Calculated properties

HSE06 hybrid DFT gives the Sr2Ca2SbBiO (100) surface (I4mm) (film thickness 9.5 Å) a computed VBM–CBM gap of 0.43 eV.